Crystal; Symmetry; Case; Theory; Remark; Result
Cd7HgS7Se; Cm; neutral Cd interstitial, 32-atom cell, from the pure elements; OFR2; doubtful: it includes the strain energy of another functional's geometry; ΔEf 0.71 eV
cubic LiBa2RuO6; Fm-3m, cubic; (110) slab, 5.6 Å thin film; hybrid DFT (HSE06); doubtful: it includes the strain energy of another functional's geometry; surface energy 0.39 J/m2
ZrSnSe4; -; isolated sheet; hybrid DFT (HSE06); -; VBM depth below vacuum 6.63 eV
monoclinic Ga12Al2CN13; C2, monoclinic; -; vdW-DF2; doubtful; maximum spin magnetic moment on a single atom 0.213 μ_B